Calculated properties

With LDA, we obtain for a TaFeP(010) slab (Pnma) (7.1 Å thick film) (remark: doubtful) a surface energy per unit area of 3.4 J/m^2. Calculations on a Ge$_5$Si$_2$C(11$\bar{2}$0) slab (P3m1) (3.8 Å thick film) with PBEsol yield a surface energy per unit area of 0.5 J/m^2. Calculations on a GaAlS$_3$(001) slab (C2/m) (13.8 Å thick film) with CHGNet 0.3.0 (machine-learned potential) yield a surface energy per unit area of 0.4 J/m^2. Calculations on a Si$_2$CGe(11$\bar{2}$0) slab (R3m) (8.8 Å thick film) with PBEsol yield a surface energy per unit area of 1.2 J/m^2. Calculations on a LaIrNiAs$_2$(100) slab (P4/nmm) (8.7 Å thick film) with r2SCAN (remark: doubtful: it includes the strain energy of another functional's geometry) yield a surface energy per unit area of 1.0 J/m^2. With PBE, we obtain for the (100) surface of Pt2GeSi (Pmma) (4.9 Å film) (remark: doubtful: it includes the strain energy of another functional's geometry) a surface energy per unit area of 0.6 J/m^2. With revTPSS, we obtain for a TaNbP$_4$(010) slab (Cm) (4.9 Å thick film) (remark: doubtful: it includes the strain energy of another functional's geometry) a surface energy per unit area of 2.1 J/m^2. With PBEsol, we obtain for a B1 yttrium mononitride(001) slab (14.6 Å thick film) a surface energy per unit area of 1.1 J/m^2. Calculations on the (010) surface of W3Ge2Si4 (C2/m) (9.2 Å film) with MACE-MPA-0 (machine-learned potential) yield a surface energy per unit area of 1.7 J/m^2. Calculations on an InAlN$_2$(11$\bar{2}$0) slab (R3m) (9.9 Å thick film) with PBEsol yield a surface energy per unit area of 1.5 J/m^2. With SevenNet-0 (machine-learned potential), we obtain for the (010) surface of CdHg2Te3 (Imm2) (13.8 Å film) a surface energy per unit area of 0.1 J/m^2. Calculations on an Al$_5$P$_3$As$_2$(100) slab (Imm2) (7.9 Å thick film) with vdW-DF-cx (remark: doubtful: it includes the strain energy of another functional's geometry) yield a surface energy per unit area of 1.0 J/m^2. With SevenNet-l3i5 (machine-learned potential), we obtain for a chalcopyrite cadmium germanium arsenide(110) slab (12.6 Å thick film) a surface energy per unit area of 0.4 J/m^2. Calculations on a silicon dioxide(010) slab (Pna2$_1$) (14.3 Å thick film) with PW91 yield a surface energy per unit area of 2.0 J/m^2. Experimentally, SiO2 (amorphous) has a mean surface energy of 0.26 J/m² (296 K, total surface energy (enthalpy), heat of solution). Calculations on a lithium metagermanate(110) slab (Cmc2$_1$) (14.3 Å thick film) with PBEsol yield a surface energy per unit area of 0.9 J/m^2. Calculations on a hafnium orthosilicate(010) slab (Cmmm) (6.6 Å thick film) with PBE yield a surface energy per unit area of 0.9 J/m^2. Calculations on a wurtzite zinc(II) sulfide(11$\bar{2}$0) slab (P6$_3$mc) (5.7 Å thick film) with PBEsol yield a surface energy per unit area of 0.5 J/m^2. Calculations on the (11-20) surface of PdAu (R-3m) (7.2 Å film) with PBE yield a surface energy per unit area of 1.2 J/m^2. Calculations on a rock-salt aluminum arsenide(001) slab (15.9 Å thick film) with PBE yield a surface energy per unit area of 0.4 J/m^2. With PET-MAD-S 1.6 (machine-learned potential), we obtain for the (11-20) surface of Pb4S3Se (R-3m) (10.5 Å film) a surface energy per unit area of 0.5 J/m^2. With PBEsol, we obtain for an In$_3$AlP$_2$As$_2$(010) slab (Cm) (4.1 Å thick film) a surface energy per unit area of 0.6 J/m^2. With MACE-MPA-0 (machine-learned potential), we obtain for a NbVN$_2$(11$\bar{2}$0) slab (P3m1) (7.7 Å thick film) a surface energy per unit area of 1.3 J/m^2. Calculations on a TiCoCuAl(110) slab (P4mm) (9.9 Å thick film) with RPBE yield a surface energy per unit area of 1.7 J/m^2. With EAM (force field), we obtain for a Ni$_3$Al$_4$(001) slab (C2/m) (13.6 Å thick film) a surface energy per unit area of 1.6 J/m^2. With r2SCAN, we obtain for a PtPdGeSi(010) slab (P2$_1$/m) (5.4 Å thick film) (remark: doubtful: it includes the strain energy of another functional's geometry) a surface energy per unit area of 1.4 J/m^2. With r2SCAN, we obtain for an InAlO$_3$(11$\bar{2}$0) slab (R3m) (9.7 Å thick film) (remark: doubtful: it includes the strain energy of another functional's geometry) a surface energy per unit area of 1.5 J/m^2. Calculations on the (001) surface of Co2GeSi (P21) (13.5 Å film) with LDA (remark: doubtful: it includes the strain energy of another functional's geometry) yield a surface energy per unit area of 2.4 J/m^2. Calculations on the (11-20) surface of ZnSiN2 (P3m1) (7.6 Å film) with revPBE+D3(BJ) (remark: doubtful: it includes the strain energy of another functional's geometry) yield a surface energy per unit area of 1.6 J/m^2. Calculations on an YScN$_2$(110) slab (P4/mmm) (4.7 Å thick film) with PBE yield a surface energy per unit area of 0.9 J/m^2. With PBE, we obtain for the (100) surface of TiVO4 (I-4m2) (3.8 Å film) a surface energy per unit area of 0.4 J/m^2. Calculations on a wurtzite magnesium telluride(10$\bar{1}$0) slab (16.0 Å thick film) with r2SCAN+D4 (remark: doubtful: it includes the strain energy of another functional's geometry) yield a surface energy per unit area of 0.4 J/m^2. With PBE, we obtain for a calcium chloride(111) slab (Fm$\bar{3}$m) (11.5 Å thick film) (remark: doubtful: it includes the strain energy of another functional's geometry) a surface energy per unit area of 0.1 J/m^2.